Computed values

LiB20N20 (space group #10) by r2SCAN+D4 -> density 2.41 g/cm³, energy above competing phases 36 meV/atom, states at Fermi level 0.02 per eV per atom
Ti9MoN10(001) (space group #83) by RPBE -> adsorption energy of CO by RPBE -1.47 eV
GdPd15SbSe31 (space group P1) by r2SCAN+rVV10 -> volume 22.2 Å³/atom
calcium tungstate (space group #60) by DFT (r2SCAN) -> elongation of the equilibrium shape 1.04, flatness of the equilibrium shape 1.13, share of the equilibrium shape on its main form of face 49 %, mean surface energy of the equilibrium shape 0.61 J/m², formation energy of a 5 nm particle -2.780 eV per atom, sphericity of the equilibrium shape 0.89
KY4Ge5(010) (space group #63) by DFT (r2SCAN) -> work function 1.50 eV
strontium pyrotantalate (space group #14) by DFT (r2SCAN) -> bulk modulus 125 GPa
LiSiSe2 (space group #10) by derived from HSE06, and from the study of doping limits (r2SCAN, against HSE06's band edges) -> span between the two doping limits 1.22 eV
TiV9O25 (space group P-1) by r2SCAN+U -> formation energy -2.30 eV/atom
Mg6CdZnO8 (space group #225) by hybrid DFT (HSE06) -> formation energy -2.35 eV/atom
titanium dioxide (space group #12) by r2SCANh -> formation energy -3.34 eV/atom [expt.: TiO2 (phase not stated): formation enthalpy = -944 kJ/mol (298 K)]
Al3BC (space group #160) by DFT (r2SCAN) -> density 2.83 g/cm³, energy above competing phases 48 meV/atom, cohesive energy 5.07 eV/atom
W8Se11S14 (space group #147) by r2SCAN+rVV10 -> shear modulus 28 GPa, Young's modulus 70 GPa